Compound	Symmetry	Method	Static dielectric constant
AcSBr	P4/nmm	DFT (r2SCAN)	12.0